NiPd(NH<sub>3</sub>)<sub>4</sub>(C<sub>2</sub>O<sub>4</sub>)<sub>2</sub>·4H<sub>2</sub>O in I222 by r2SCAN+U+rVV10 → saturation magnetization 0.062 T